amorphous SiO2 with 4.1 OH/nm², band of the bend of OH bonded to Si (mixed with the Si-O stretch of OH bonded to Si; motion of the slab's own bonds; one mode per cell) at the reacting site after the step O-H* + (O)2HfCl2* → (O)3HfCl* + HCl (earlier: HfCl4 binds at O-H and loses Cl as HCl, then the grafted group loses Cl as HCl to another O-H), supercell cross-section 1.5 nm²
functional: r²SCAN+rVV10
remark: one small patch, and a learned potential made the glass; the product may have lower forms; less sure, as it couples to atoms that were held
relative contribution of the named vibration to the band: 61 %